HgZnSiTe<sub>4</sub> (I-4, tetragonal) by DFT-r2SCAN → ρ 6.07 g/cm3, energy relative to competing phases 6 meV/atom, cohesive energy per atom 2.50 eV atom⁻¹
LaRuSi (P4/nmm) by DFT-r2SCAN → ρ 6.87 g/cm3, energy relative to competing phases -39 meV/atom, electronic density of states at the Fermi level N(E<sub>F</sub>) 0.72 per eV per atom
EuGaPO4 (P21/m) by DFT-r2SCAN → ρ 4.56 g/cm3, energy relative to competing phases 200 meV/atom, cohesive energy per atom 5.25 eV atom⁻¹
YAuGa (P6<sub>3</sub>/mmc, hexagonal) by DFT-r2SCAN → ρ 9.46 g/cm3, cohesive energy per atom 4.35 eV atom⁻¹, electronic density of states at the Fermi level N(E<sub>F</sub>) 0.404 per eV per atom